Calculated properties

- CrSi2-type TaGe2, (10-10) slab: DFT-r2SCAN surface formation energy 1.63 J/m²